Calculated properties

Q: What does rev-vdW-DF2 with spin-orbit coupling give for a 6-layer WSe2 stack with AbA CaC AbA BcB CaC AbA stacking (sites lettered from the bottom, anions in capitals) (remark: not checked against measurements)?
A: The share of the valence band maximum on layer 6 from the bottom is 99 %, the conduction band minimum relative to the vacuum above (at 0.56 of the way from Γ to K) is -4.290 eV, the share of the conduction band minimum on layer 1 from the bottom is 14 %, the share of the conduction band minimum on layer 2 from the bottom is 40 %, the share of the conduction band minimum on layer 3 from the bottom is 30 % and the share of the conduction band minimum on layer 4 from the bottom is 12 %.

Q: What does rev-vdW-DF2 with spin-orbit coupling give for an AbA/BcB/CaC/AbA/CaC/BcB-stacked 6-layer MoS2 (sites lettered from the bottom, anions in capitals) (remark: not checked against measurements)?
A: The share of the valence band maximum on layer 6 from the bottom is 3 %, the conduction band minimum relative to the vacuum above (at 0.56 of the way from Γ to K) is -4.569 eV, the share of the conduction band minimum on layer 1 from the bottom is 26 %, the share of the conduction band minimum on layer 2 from the bottom is 36 %, the share of the conduction band minimum on layer 3 from the bottom is 22 % and the share of the conduction band minimum on layer 4 from the bottom is 9 %.

Q: What does rev-vdW-DF2 with spin-orbit coupling give for 6L WS2 (AbA BcB AbA BcB CaC BcB) (sites lettered from the bottom, anions in capitals) (remark: not checked against measurements)?
A: The share of the valence band maximum on layer 6 from the bottom is 8 %, the conduction band minimum relative to the vacuum above (at 0.53 of the way from Γ to K) is -4.422 eV, the share of the conduction band minimum on layer 1 from the bottom is 11 %, the share of the conduction band minimum on layer 2 from the bottom is 21 %, the share of the conduction band minimum on layer 3 from the bottom is 39 % and the share of the conduction band minimum on layer 4 from the bottom is 21 %.